Within MACE-MPA-0 (machine-learned potential), a neutral Mg monovacancy (next to 3 S and 1 Te) in Mg$_{2}$STe (space group R3m) (64-atom cell, from the pure elements) is found to have an E$_{f}$ of 2.5 eV.